DFT results

Task: estimate the r²SCAN ΔSCF on r²SCAN+rVV10 geometries result for a surface Y atom (bonded to 6 O, and to O of the adsorbate; 1.2 Å below the adsorbate-free surface's top heavy atom) beside reacted MoO2Cl2 (split into ClMoO2 (on O and Y) and Cl (on Y)) on hydroxylated bixbyite Y2O3(111), with 3.1 bridging OH per nm² (coverage 0.52 per nm²) (remark: its lab check passed, but had no case like this; its calibration, in a metal, may not carry over; other products may be lower; less sure for a transition metal in a compound).
Answer: core-level Y 3d5/2 binding energy (from the vacuum level of the adsorbate-free surface, calibrated to one measured line) 160.33 eV